Relaxed structures from a DFT study of interstitial H at the Te core of the 30° Shockley partial in CdTe (F-43m)

They can include metastable forms and reference structures, such as a clean host or a free molecule. Learned potentials proposed many of the starting structures, and made any amorphous part.

The defect in the dipole's cell (Cd288HTe288, charge +1), relaxed in r2SCAN:
577
Lattice="24.8616 -22.7179 1.0841 23.4425 22.7179 -1.3517 0 0 18.5481" pbc="T T T"
Cd 33.183 11.864 -0.68
Te 14.406 10.853 -0.648
Te 30.523 10.884 -0.56
Te 19.835 7.084 -0.47
Te 27.893 7.085 -0.453
Cd 30.548 8.058 -0.532
Te 22.486 10.859 -0.484
Cd 17.094 11.781 -0.541
Cd 25.163 11.808 -0.49
Te 17.12 14.64 -0.546
Te 25.172 14.647 -0.47
Cd 19.813 15.567 -0.473
Cd 27.849 15.613 -0.52
Cd 27.965 4.254 -0.353
Cd 22.513 8.017 -0.438
Te 19.874 18.416 -0.395
Te 27.891 18.449 -0.439
Cd 22.569 19.378 -0.381
Te 30.875 -0.514 -0.125
Cd 17.531 0.484 -0.094
Cd 25.517 0.467 -0.132
Cd 33.484 0.514 -0.126
Te 28.422 -4.27 0.071
Te 20.354 -4.249 0.115
Cd 31.1 -3.354 0.114
Cd 23.02 -3.31 0.057
Te 33.911 -8.041 0.248
Te 36.614 -4.209 0.207
Cd 36.594 -7.093 0.331
Cd 15.003 -3.329 0.252
Cd 12.395 -7.056 0.56
Te 12.347 -4.236 0.622
Cd 39.323 -3.381 0.606
Te 9.732 -8.036 0.71
Cd 7.132 -3.306 0.824
Te 47.584 -0.495 0.849
Te 39.586 -0.503 0.902
Cd 44.939 0.474 0.909
Te 7.286 -0.463 0.969
Cd 4.633 0.499 1.052
Te 4.892 3.33 1.327
Cd 39.956 4.375 1.314
Cd 7.6 4.273 1.372
Te 39.936 7.176 1.388
Te 7.659 7.119 1.466
Cd 37.229 0.758 1.57
Te 37.255 3.513 1.634
Cd 10.365 8.011 1.609
Cd 34.542 8.128 1.619
Te 34.536 10.939 1.629
Te 13.146 3.251 1.7
Cd 13.068 11.806 1.662
Cd 15.82 4.217 1.846
Te 15.777 7.071 1.764
Te 31.905 7.113 1.783
Cd 18.462 8.001 1.84
Te 18.448 10.853 1.784
Te 26.507 10.865 1.827
Cd 21.132 11.788 1.832
Cd 29.175 11.829 1.763
Te 21.153 14.635 1.845
Te 29.175 14.659 1.792
Cd 31.939 4.293 1.87
Te 23.869 7.082 1.887
Cd 26.538 8.031 1.864
Cd 23.837 15.587 1.851
Te 23.891 18.429 1.931
Cd 26.574 19.407 1.889
Te 21.286 3.305 1.967
Te 29.315 3.289 1.972
Cd 23.953 4.244 1.986
Te 18.857 -0.471 2.238
Te 26.872 -0.495 2.195
Te 34.867 -0.504 2.204
Cd 13.568 0.438 2.155
Cd 21.51 0.475 2.182
Cd 29.521 0.463 2.178
Cd 24.407 -18.443 2.44
Te 24.379 -4.257 2.38
Te 32.492 -4.272 2.447
Cd 19.001 -3.301 2.429
Cd 27.051 -3.329 2.378
Te 21.72 -19.416 2.508
Te 24.477 -15.607 2.526
Cd 27.164 -14.66 2.509
Te 27.18 -11.818 2.528
Te 21.783 -8.026 2.529
Te 29.852 -8.044 2.502
Cd 24.458 -7.092 2.483
Cd 35.18 -3.373 2.491
Cd 19.179 -14.612 2.612
Te 19.149 -11.793 2.648
Te 35.244 -11.847 2.648
Cd 21.827 -10.855 2.561
Cd 29.868 -10.893 2.553
Cd 16.415 -7.082 2.647
Cd 32.538 -7.133 2.561
Te 16.35 -4.262 2.572
Te 37.941 -8.041 2.666
Cd 13.77 -10.841 2.815
Te 13.745 -8.024 2.854
Cd 40.639 -7.146 2.855
Te 40.692 -4.28 2.924
Cd 8.403 -7.091 3.042
Cd 43.407 -3.362 3.009
Cd 11.089 -3.273 3.014
Te 8.424 -4.267 3.133
Te 43.588 -0.513 3.215
Cd 40.978 0.516 3.225
Te 11.16 -0.473 3.347
Cd 8.556 0.56 3.305
Te 3.285 -0.469 3.364
Cd 0.631 0.482 3.434
Te 41.189 3.318 3.616
Te 8.952 3.357 3.699
Cd 38.594 8.11 3.716
Te 11.703 7.066 3.941
Te 35.907 7.209 3.926
Cd 11.707 4.21 3.951
Cd 35.858 4.414 3.966
Te 14.406 10.843 3.992
Cd 33.179 11.86 3.957
Cd 14.402 7.975 4.079
Cd 30.547 8.055 4.104
Te 30.52 10.881 4.076
Cd 17.091 11.775 4.099
Cd 25.156 11.804 4.146
Te 17.118 14.634 4.092
Cd 27.842 15.607 4.118
Te 17.23 3.297 4.189
Te 33.289 3.316 4.195
Te 19.824 7.08 4.17
Te 27.892 7.083 4.184
Cd 22.503 8.013 4.2
Te 22.479 10.855 4.153
Te 25.165 14.642 4.167
Cd 19.811 15.563 4.164
Te 19.87 18.413 4.242
Te 27.879 18.441 4.198
Te 25.313 3.295 4.314
Cd 19.903 4.239 4.271
Cd 27.965 4.253 4.284
Cd 22.565 19.377 4.255
Te 22.867 -0.48 4.507
Te 30.874 -0.515 4.511
Cd 25.521 0.466 4.502
Cd 33.483 0.512 4.511
Te 14.914 -0.487 4.553
Cd 17.546 0.489 4.579
Cd 28.418 -18.447 4.737
Te 20.358 -4.254 4.745
Te 28.42 -4.271 4.707
Cd 23.02 -3.312 4.692
Te 25.72 -19.403 4.753
Cd 20.432 -18.431 4.834
Te 28.495 -15.604 4.825
Cd 23.157 -14.648 4.849
Cd 25.838 -10.876 4.846
Te 25.807 -8.037 4.805
Cd 20.432 -7.082 4.847
Cd 28.488 -7.115 4.815
Te 36.614 -4.209 4.846
Cd 31.098 -3.354 4.751
Te 20.474 -15.603 4.922
Cd 31.191 -14.674 4.879
Te 23.156 -11.814 4.877
Te 31.214 -11.823 4.88
Te 33.911 -8.047 4.892
Cd 15.019 -3.286 4.904
Cd 17.805 -10.853 4.973
Cd 33.91 -10.913 4.971
Te 17.766 -8.033 4.955
Cd 36.592 -7.093 4.97
Te 15.128 -11.796 5.11
Cd 12.412 -7.109 5.202
Cd 39.323 -3.381 5.244
Te 12.394 -4.299 5.287
Te 9.732 -8.041 5.35
Cd 7.115 -3.299 5.465
Te 39.588 -0.503 5.538
Te 47.581 -0.495 5.472
Cd 44.936 0.475 5.541
Te 7.228 -0.464 5.599
Cd 4.591 0.503 5.71
Cd 12.483 0.308 5.858
Cd 39.956 4.373 5.95
Te 4.883 3.329 5.974
Cd 7.604 4.248 6.036
Te 39.934 7.175 6.023
Te 7.663 7.098 6.117
Cd 37.228 0.756 6.204
Te 13.038 3.16 6.238
Te 37.254 3.51 6.27
Cd 10.379 7.964 6.287
Cd 34.539 8.117 6.255
Te 34.534 10.927 6.263
Cd 13.061 11.797 6.299
Te 15.74 6.977 6.398
Te 31.902 7.106 6.418
Te 18.429 10.816 6.42
Cd 29.168 11.817 6.4
Te 29.165 14.646 6.428
Cd 15.749 4.087 6.479
Cd 31.939 4.287 6.507
Te 23.865 7.077 6.522
Cd 18.412 7.956 6.478
Cd 26.534 8.024 6.5
Te 26.499 10.858 6.463
Cd 21.111 11.766 6.469
Te 21.14 14.616 6.482
Cd 23.822 15.575 6.488
Cd 26.558 19.392 6.526
Te 21.282 3.301 6.6
Te 29.314 3.285 6.609
Cd 23.947 4.241 6.622
Te 23.875 18.418 6.568
Te 26.871 -0.497 6.832
Te 34.867 -0.506 6.841
Cd 21.526 0.473 6.819
Cd 29.52 0.46 6.815
Te 18.885 -0.48 6.885
Te 24.377 -4.258 7.017
Cd 27.049 -3.331 7.015
Te 21.717 -19.416 7.145
Cd 24.405 -18.443 7.077
Cd 27.162 -14.661 7.145
Te 29.849 -8.044 7.142
Cd 24.454 -7.093 7.12
Te 32.49 -4.272 7.085
Cd 35.179 -3.375 7.128
Cd 18.997 -3.31 7.057
Te 24.474 -15.607 7.163
Cd 19.178 -14.614 7.248
Te 27.177 -11.819 7.166
Cd 21.824 -10.854 7.197
Cd 29.865 -10.894 7.196
Te 21.78 -8.025 7.167
Cd 32.535 -7.133 7.2
Te 16.355 -4.271 7.216
Te 35.246 -11.882 7.298
Te 19.146 -11.796 7.285
Te 37.938 -8.05 7.303
Cd 16.422 -7.082 7.277
Cd 13.78 -10.89 7.445
Te 13.771 -8.081 7.48
Cd 40.635 -7.152 7.492
Te 40.689 -4.285 7.561
Cd 43.403 -3.363 7.645
Cd 11.057 -3.264 7.597
Cd 8.393 -7.105 7.681
Te 8.403 -4.287 7.767
Te 43.587 -0.514 7.849
Cd 8.623 0.41 7.916
Cd 40.977 0.517 7.862
Te 3.24 -0.483 8.004
Cd 0.596 0.485 8.072
Te 11.205 -0.543 8.152
Te 8.933 3.256 8.344
Te 41.185 3.319 8.255
Cd 38.596 8.098 8.358
Cd 11.693 4.027 8.57
Cd 35.858 4.409 8.603
Te 11.715 6.935 8.592
Te 35.906 7.204 8.563
Te 14.397 10.815 8.622
Cd 33.174 11.842 8.592
Cd 14.38 7.944 8.694
Cd 30.544 8.045 8.74
Te 30.513 10.869 8.712
Cd 17.08 11.759 8.73
Te 17.111 14.621 8.727
Te 17.203 3.234 8.819
Te 33.288 3.312 8.833
Te 19.812 7.058 8.799
Te 27.888 7.078 8.82
Cd 22.489 7.999 8.832
Te 22.47 10.842 8.789
Cd 25.146 11.793 8.781
Te 25.154 14.632 8.802
Cd 19.803 15.555 8.8
Cd 27.831 15.595 8.751
Te 27.864 18.428 8.834
Te 25.311 3.291 8.949
Cd 19.86 4.21 8.891
Cd 27.963 4.248 8.92
Te 19.864 18.407 8.878
Cd 22.557 19.373 8.893
Te 14.846 -0.544 9.031
Te 22.872 -0.483 9.15
Te 30.873 -0.516 9.149
Cd 25.525 0.463 9.142
Cd 33.483 0.509 9.149
Cd 17.444 0.377 9.201
Te 28.418 -4.271 9.345
Cd 23.018 -3.315 9.33
Te 25.713 -19.403 9.393
Cd 28.412 -18.447 9.38
Te 25.804 -8.036 9.443
Te 20.356 -4.254 9.384
Cd 31.096 -3.355 9.389
Cd 20.429 -18.431 9.471
Te 28.49 -15.604 9.465
Cd 31.189 -14.684 9.52
Cd 23.153 -14.648 9.486
Te 23.152 -11.813 9.514
Te 31.213 -11.831 9.519
Cd 25.833 -10.876 9.483
Te 33.91 -8.053 9.529
Cd 20.431 -7.081 9.488
Cd 28.484 -7.115 9.452
Te 36.613 -4.213 9.482
Te 20.471 -15.602 9.561
Cd 17.803 -10.856 9.611
Cd 33.909 -10.919 9.605
Te 17.766 -8.036 9.593
Cd 36.59 -7.097 9.606
Cd 15.048 -3.257 9.574
Te 15.131 -11.809 9.756
Cd 12.421 -7.179 9.813
Te 12.431 -4.385 9.829
Cd 39.322 -3.383 9.88
Te 9.726 -8.062 9.984
Cd 7.097 -3.309 10.096
Te 47.568 -0.499 10.117
Te 7.168 -0.475 10.218
Te 39.589 -0.505 10.176
Cd 44.926 0.474 10.181
Cd 4.542 0.503 10.338
Te 4.881 3.324 10.614
Cd 39.954 4.375 10.591
Cd 7.614 4.22 10.66
Te 39.931 7.176 10.671
Cd 37.23 0.755 10.845
Te 7.666 7.073 10.752
Te 37.253 3.509 10.91
Cd 10.385 7.94 10.889
Cd 34.538 8.111 10.892
Te 34.533 10.92 10.9
Cd 13.06 11.786 10.928
Te 13.142 3.184 10.952
Te 15.766 7.043 11.032
Cd 29.163 11.804 11.036
Cd 15.811 4.186 11.098
Cd 31.938 4.284 11.145
Te 31.901 7.103 11.056
Cd 18.448 7.984 11.111
Cd 26.529 8.018 11.136
Te 18.438 10.837 11.056
Te 26.493 10.852 11.098
Cd 21.122 11.776 11.106
Te 21.142 14.624 11.118
Te 29.15 14.632 11.063
Cd 23.824 15.577 11.125
Te 21.274 3.301 11.224
Te 29.312 3.284 11.246
Te 23.86 7.074 11.155
Te 23.874 18.419 11.205
Cd 26.557 19.39 11.163
Cd 23.941 4.238 11.253
Cd 13.678 0.376 11.365
Te 18.886 -0.489 11.505
Te 26.871 -0.497 11.473
Te 34.867 -0.507 11.479
Cd 21.526 0.477 11.455
Cd 29.52 0.46 11.454
Cd 24.398 -18.442 11.716
Te 24.377 -4.258 11.656
Te 32.49 -4.273 11.721
Cd 19.019 -3.312 11.711
Cd 27.048 -3.331 11.653
Te 21.712 -19.417 11.782
Te 24.47 -15.606 11.8
Cd 27.158 -14.659 11.783
Te 27.174 -11.817 11.802
Cd 21.821 -10.855 11.836
Cd 29.863 -10.895 11.83
Te 21.778 -8.026 11.808
Te 29.848 -8.045 11.777
Cd 24.453 -7.093 11.759
Cd 32.534 -7.135 11.835
Cd 35.178 -3.376 11.765
Cd 19.175 -14.613 11.888
Te 35.248 -11.904 11.925
Te 19.143 -11.794 11.927
Te 37.937 -8.059 11.937
Cd 16.421 -7.109 11.921
Te 16.377 -4.292 11.856
Cd 13.78 -10.903 12.091
Te 13.769 -8.094 12.123
Cd 40.633 -7.156 12.127
Cd 11.082 -3.523 12.142
Te 11.068 -0.665 12.13
Te 40.688 -4.289 12.197
Cd 8.377 -7.135 12.312
Cd 43.402 -3.366 12.284
Te 8.374 -4.315 12.4
Te 43.586 -0.516 12.493
Cd 40.976 0.514 12.502
Te 3.229 -0.485 12.648
Cd 8.457 0.481 12.555
Cd 0.587 0.485 12.715
Te 41.185 3.317 12.894
Te 8.985 3.263 12.981
Cd 38.593 8.111 13.004
Cd 11.75 4.092 13.231
Cd 35.858 4.412 13.242
Te 11.718 6.976 13.231
Te 35.906 7.207 13.203
Cd 33.177 11.846 13.227
Cd 14.393 7.964 13.337
Te 14.401 10.833 13.261
Te 30.516 10.871 13.349
Te 19.828 7.075 13.439
Cd 30.545 8.047 13.377
Te 22.479 10.852 13.426
Cd 17.086 11.77 13.368
Cd 25.156 11.801 13.419
Te 17.115 14.63 13.365
Te 25.162 14.64 13.439
Cd 19.808 15.561 13.438
Cd 27.838 15.605 13.389
Te 17.231 3.292 13.456
Te 33.289 3.315 13.471
Cd 19.904 4.23 13.532
Te 27.888 7.079 13.456
Cd 22.506 8.01 13.471
Te 19.868 18.412 13.517
Te 27.88 18.439 13.467
Cd 22.563 19.375 13.533
Te 25.308 3.293 13.583
Cd 27.961 4.249 13.557
H 11.22 -0.632 13.841
Te 14.891 -0.499 13.831
Te 22.867 -0.481 13.788
Te 30.874 -0.514 13.788
Cd 17.528 0.468 13.796
Cd 25.521 0.465 13.781
Cd 33.484 0.511 13.786
Te 25.712 -19.403 14.028
Cd 28.41 -18.444 14.016
Te 20.363 -4.257 14.037
Te 28.418 -4.269 13.982
Cd 31.097 -3.353 14.024
Cd 23.025 -3.312 13.971
Cd 20.428 -18.431 14.109
Te 28.49 -15.603 14.099
Cd 31.192 -14.687 14.147
Cd 23.152 -14.648 14.124
Te 31.215 -11.834 14.15
Cd 25.833 -10.875 14.12
Te 25.805 -8.036 14.08
Cd 20.432 -7.085 14.13
Cd 28.484 -7.112 14.087
Te 36.613 -4.215 14.118
Cd 15.01 -3.316 14.144
Te 20.47 -15.603 14.198
Te 23.152 -11.813 14.152
Cd 33.912 -10.926 14.229
Te 33.911 -8.058 14.16
Te 17.765 -8.035 14.244
Cd 36.591 -7.099 14.239
Cd 17.802 -10.856 14.255
Te 15.125 -11.795 14.414
Cd 12.425 -7.158 14.443
Te 12.398 -4.354 14.488
Cd 39.321 -3.384 14.516
Te 9.732 -8.057 14.617
Cd 7.114 -3.283 14.74
Te 39.585 -0.505 14.813
Te 47.577 -0.498 14.767
Cd 44.932 0.472 14.823
Te 7.212 -0.454 14.912
Cd 4.575 0.493 14.957
Te 4.89 3.323 15.241
Cd 39.955 4.376 15.229
Cd 7.618 4.22 15.284
Te 39.933 7.178 15.309
Te 7.668 7.076 15.381
Cd 37.229 0.757 15.485
Te 37.254 3.512 15.548
Cd 10.378 7.964 15.531
Cd 34.541 8.125 15.53
Te 34.535 10.936 15.54
Te 13.175 3.269 15.617
Cd 13.061 11.799 15.567
Te 15.783 7.075 15.674
Te 31.904 7.111 15.695
Cd 18.467 8.006 15.749
Te 18.449 10.856 15.694
Te 26.5 10.858 15.737
Cd 21.134 11.788 15.743
Cd 29.169 11.813 15.673
Te 29.159 14.641 15.7
Cd 15.857 4.224 15.756
Cd 31.938 4.291 15.781
Te 23.868 7.078 15.795
Cd 26.536 8.024 15.774
Te 21.152 14.635 15.756
Cd 23.836 15.586 15.763
Te 23.891 18.428 15.843
Cd 26.575 19.401 15.798
Te 21.284 3.305 15.87
Te 29.313 3.288 15.883
Cd 23.951 4.241 15.893
Te 18.863 -0.472 16.137
Te 26.871 -0.494 16.111
Te 34.867 -0.506 16.116
Cd 13.54 0.481 16.129
Cd 21.516 0.477 16.091
Cd 29.52 0.463 16.091
Te 24.381 -4.257 16.297
Cd 19.003 -3.301 16.343
Cd 27.052 -3.328 16.292
Te 11.008 -0.628 16.317
Te 21.714 -19.417 16.419
Cd 24.4 -18.443 16.352
Te 24.472 -15.607 16.436
Cd 27.158 -14.658 16.418
Te 27.176 -11.817 16.437
Te 21.783 -8.026 16.448
Te 29.85 -8.042 16.411
Cd 24.457 -7.092 16.397
Te 32.491 -4.271 16.356
Cd 35.18 -3.375 16.4
Cd 19.178 -14.614 16.527
Cd 21.826 -10.856 16.476
Cd 29.864 -10.891 16.459
Cd 32.536 -7.132 16.464
Te 16.348 -4.261 16.475
Te 35.247 -11.885 16.561
Te 19.147 -11.795 16.566
Te 37.938 -8.048 16.575
Cd 16.409 -7.084 16.557
Cd 13.771 -10.85 16.74
Te 13.745 -8.034 16.787
Cd 40.636 -7.149 16.764
Te 40.69 -4.283 16.834
Cd 11.062 -3.341 16.823
Cd 8.386 -7.123 16.944
Cd 43.404 -3.363 16.921
Te 8.394 -4.306 17.033
Te 43.587 -0.514 17.131
Cd 40.977 0.515 17.137
Te 3.271 -0.475 17.291
Cd 8.67 0.526 17.255
Cd 0.621 0.483 17.356
Te 41.188 3.317 17.529
Te 8.991 3.331 17.627
Cd 38.592 8.12 17.636
Te 35.907 7.213 17.839
Cd 11.746 4.145 17.891
Cd 35.858 4.418 17.878
Te 11.722 7.022 17.871
Cd 14.402 7.988 17.981
Te 17.241 3.304 18.11
Te 33.289 3.318 18.107
Te 25.312 3.296 18.224
Cd 19.916 4.241 18.179
Te 14.897 -0.51 18.436
Te 22.861 -0.478 18.423
Cd 28.416 -18.446 18.643
Te 25.719 -19.402 18.662
Cd 20.431 -18.432 18.746
Te 28.491 -15.603 18.733
Te 25.81 -8.036 18.717
Cd 28.49 -7.114 18.725
Te 20.475 -15.604 18.835
Cd 31.186 -14.674 18.769
Cd 23.157 -14.649 18.762
Te 23.158 -11.815 18.789
Te 31.214 -11.823 18.782
Cd 25.838 -10.876 18.757
Cd 20.43 -7.079 18.763
Cd 33.907 -10.905 18.861
Cd 17.803 -10.847 18.888
Te 17.761 -8.025 18.871
Te 15.126 -11.785 19.041
